* GaN, nitrogen self-interstitial, charge +1, Cs symmetry, local vibrational mode: the 2nd highest of 2, in a phonon gap: PBEsol at r²SCAN's lattice (remark: its lab check passed, but had no case like this) harmonic wavenumber 394 cm-1
* bare Ru(0001), band of the torsion of CH3 bonded to N (mixed with the skeletal bend at N bonded to two C, Hf and Ru; rock of CH3 bonded to N; the higher in wavenumber of 2 such; one mode per cell) at the reacting site after the step Hf(NMe2)4 → Hf(NMe2)3* + NMe2*, 1.0 nm² cell: rev-vdW-DF2 (remark: such values missed their lab check in r2SCAN+rVV10; the product may have lower forms) harmonic wavenumber 425 cm-1
* hydroxylated α-Al2O3(0001), with 15.3 bridging OH per nm², band of the antisymmetric C-H stretch of CH3 bonded to N (the higher in wavenumber of 2 such; 2 modes per cell) at the reacting site after the step O-H* + SiMe2(NMe2)2 → O-SiMe2(NMe2)* + HNMe2, 1.4 nm² cell: r²SCAN+rVV10 (remark: such values missed their lab check in r2SCAN+rVV10; the product may have lower forms) harmonic wavenumber (intensity-weighted mean) 3111 cm-1, anharmonic wavenumber (Morse estimate) 2977 cm-1, harmonic wavenumber with D in place of H 2301 cm-1
* H/Si(001)-(2×1) (fully covered apart from the reacting sites), band of the wag of SiH2 bonded to two Si (mixed with the bend of SiH bonded to Cl and two Si; one mode per cell) at the reacting site before the step Cl* + H* → HCl(g) (with both atoms from the first of two neighbouring top atoms that aren't dimerised (SiH-Cl and SiH-H); each site atom also has an outer H), 2.4 nm² supercell: rev-vdW-DF2 harmonic wavenumber 629 cm-1
* beta-Si3N4 (space group P63/m), C on Si's site next to Mg on Si's site, charge 0, C1 symmetry, local vibrational mode: the 3rd highest of 4 found about its light atoms, mostly of atoms other than the defect's C, in a phonon gap: r2SCAN meta-GGA (remark: its lab check passed, but had no case like this; further local modes may be missing) harmonic wavenumber 784 cm-1, harmonic wavenumber (¹³C in place of ¹²C at the defect's C) 782 cm-1
* low quartz (O2Si), nitrogen at the oxygen position paired with phosphorus at the silicon position, charge 0, C1 symmetry, local vibrational mode: the highest of 3, shared by the defect's P and N: r2SCAN meta-GGA (remark: its lab check passed, but had no case like this) harmonic wavenumber 1404 cm-1, harmonic wavenumber (¹⁵N in place of ¹⁴N at the defect's N) 1369 cm-1, harmonic wavenumber (³⁰Si in place of ²⁸Si at a Si 1.65 Å from the defect's N) 1403 cm-1
* amorphous InGaZnO4 with 6.9 OH per nm², band of the O-H stretch of OH bonded to Ga (one mode per cell), 1.2 nm² cell: DFT (PBEsol) (remark: such values missed their lab check in r2SCAN+rVV10; one small patch, and a learned potential made the glass) harmonic wavenumber 3718 cm-1
* gaseous W(OH), name: hydroxotungsten: ωB97X-D3(BJ) (remark: a ground state's spin is unsure) harmonic wavenumber (mode 1 of 3 in ascending order) 706 cm-1, harmonic wavenumber (mode 2 of 3 in ascending order) 764 cm-1, harmonic wavenumber (mode 3 of 3 in ascending order) 3775 cm-1